BaRu$_2$O$_8$ in P-1, No. 2 by r²SCAN → a-axis length 5.320 angstrom, lattice constant b 6.019 angstrom, lattice parameter c 6.742 angstrom
TiNiAl$_2$ in P3m1, No. 156, Au$_{Ni}$, 1 in 9 by HSE06 → electronic DOS in a window of about ±0.4 eV centered on the Fermi energy 0.500 states/eV per atom
GaBNP in Pmc21, Si substituting for B, 1 in 8 by HSE06 (remark: doubtful: it includes the strain energy of another functional's geometry) → substitutional energy 0.77 eV
Ga$_2$Al$_5$N$_7$ in C2/m, No. 12 by PET-MAD-S 1.6+D3(BJ) (machine-learned potential) (remark: without LO-TO splitting) → maximum zone-center phonon frequency (no LO-TO splitting) 747 cm-1
InGa$_2$Sb$_3$(110) slab in Cmc2$_1$, No. 36, 8.6 Å film by HSE06 → CBM depth below vacuum 3.57 eV
La$_3$In$_5$ in Cmcm, No. 63, Sn$_{In}$ (site 3 of 3), 1 in 20 by HISS → electronic DOS in a window of about ±0.4 eV centered on the Fermi energy 0.518 states/eV per atom
Sc$_3$Zr$_5$N$_8$ in R-3m, No. 166, C$_{N}$ (next to 3 Sc and 3 Zr), 1 in 16 by HSE06 → substitutional energy 1.80 eV
Li3PTe2Se2 in Pc by r²SCAN → E$_{form}$ -0.74 eV/atom
B$_2$PSb(11-20) slab in R3m, No. 160, 5.2 Å film by vdW-DF-cx → work function 5.35 eV
Y$_5$Bi$_4$S in I4/m, No. 87, V$_{Bi}^{×}$, 30-atom cell by HSE06 → electronic DOS in a window of about ±0.4 eV centered on the Fermi energy 0.281 states/eV per atom
La2TaN3O in Immm by PBEsol (remark: doubtful: the gap is so narrow that the bands may be inverted) → hole effective mass (harmonic mean over directions) 0.365 m0
Fe5Pt in R-3m by PBEsol (remark: not the ground state) → V/N 14.4 Å³/atom
In$_2$GaP$_2$As in Cm, No. 8, In$_{Ga}^{×}$ (next to 1 As and 3 P), 36-atom cell, from the pure elements by PBEsol (remark: doubtful: it relaxed to a cell whose proportions differ from the given one's by over 8%) → defect formation energy 0.24 eV
CsSrTeF in P4/nmm, No. 129 by LDA → V/N 28.7 Å³/atom
Li$_3$TaNb$_2$Co$_3$Al$_3$ in Cc, No. 9 by PET-OMat-S (machine-learned potential) → bulk modulus K 122 GPa
magnesium carbodiimide (MgCN$_2$) in R-3m, No. 166, (10-10) surface, 6.6 Å film by r²SCAN+rVV10 → surface formation energy 1.72 J m⁻²
TaNb$_2$C$_2$(11-20) slab in R-3m, No. 166, 6.3 Å film by r²SCAN → mean distance to the closest neighbouring atom 2.084 angstrom, slab thickness between the outermost nuclei 4.664 angstrom, minimum atomic pair distance r$_{min}$ 2.005 angstrom
ScGeSe in P4/nmm, No. 129 by LDA → electronic DOS in a window of about ±0.4 eV centered on the Fermi energy 0.412 states/eV per atom, shear modulus (VRH average) 59.52 GPa, isotropic Young's modulus in the Voigt–Reuss–Hill (VRH) scheme 146.8 GPa, single-crystal elastic constant C11 190.7 GPa, single-crystal elastic constant C12 58.45 GPa, single-crystal elastic constant C13 46.84 GPa
Y$_4$CSeS in Imma, No. 74 by OFR2 (remark: doubtful: it includes the strain energy of another functional's geometry) → alloy formation enthalpy from the Cmmm parent compounds Y$_4$CS$_2$ and Y$_4$CSe$_2$ 12.39 meV/atom
NaBaHfNbO$_6$ in F-43m, No. 216, W$_{Nb}$, 1 in 4 by r²SCAN → a-axis length 8.116 angstrom, mean dopant-site bond length (CN = 6) 1.951 angstrom, per-atom volume change ΔV/V$_0$ -0.477 %
Hf$_2$TiGa$_2$(100) slab in P4/mbm, No. 127, 6.9 Å film by r²SCAN → total magnetic moment per atom 0.49 μ_B/atom
Ti$_4$W(010) slab in P2$_1$/m, No. 11, 6.9 Å film by HSE06 → electronic DOS in a window of about ±0.2 eV centered on the Fermi energy 0.863 states/eV per atom
Sr3NBi in P63/mmc, (11-20) surface, 10.9 Å film by r²SCAN → surface formation energy 0.72 J m⁻²
(100)-oriented TlAsSe3 surface in P21, No. 4, 19.1-Å-thick slab by LDA (remark: doubtful: it includes the strain energy of another functional's geometry) → surface formation energy 0.35 J m⁻²
Ni2AuCu in P4mm by WC → electronic DOS in a window of about ±0.2 eV centered on the Fermi energy 1.157 states/eV per atom, average electron speed at the Fermi level 2.127 10⁵ m/s, electron spin polarization in an energy window around E$_F$ -63.94 %, maximum site-projected spin moment 0.523 μB
Sc$_4$In$_3$N$_7$ in Imm2, No. 44 by r²SCAN → calculated width of the largest electronic gap close to E$_F$ 1.494 eV, calculated ε(lowest unoccupied) − ε(highest occupied) 1.494 eV
Sc$_2$CoSnO$_6$ in R3, No. 146, N$_{O}$ (site 1 of 2), 1 in 24 by r²SCAN+rVV10 → total spin moment per cell 13 μB, maximum site-projected spin moment 2.843 μB
1T-hafnium(IV) sulfide by r²SCAN+D3(BJ) → a-axis length 3.629 angstrom, lattice parameter c 5.878 angstrom, volumetric mass density 6.008 g/cc, mean distance to the closest neighbouring atom 2.540 angstrom, average distance from S to its 3 nearest neighbors 2.540 angstrom; vs observed: a = 3.64 Å (hexagonal), density 6.03 g/cm³ (hexagonal, theoretical density)
Co$_7$Cu$_3$ in P3m1, No. 156 by EAM (force field) → single-crystal elastic constant C44 53.79 GPa, ν$_H$ 0.327
Cs$_2$TiP$_2$ in Ibam, No. 72, H$_{i}^{×}$, 30-atom cell by r²SCAN → calculated width of the largest electronic gap close to E$_F$ 0.467 eV, calculated ε(lowest unoccupied) − ε(highest occupied) 0.467 eV
SrTcO$_3$(110) slab in C2/m, No. 12, 10.4 Å film by r²SCAN+D3(BJ)-ATM → IP 3.77 eV
Sc$_5$GeSe$_5$(100) slab in C2/m, No. 12, 17.1 Å film by HSE03 (remark: doubtful: it includes the strain energy of another functional's geometry) → surface formation energy 1.29 J m⁻²